Crystal  Method  Remark  Migration barrier of the W_Mo–V_Mo complex [eV]
W diffusion in bulk Mo  PBEsol  the same calculation in r2SCAN missed its lab check  1.50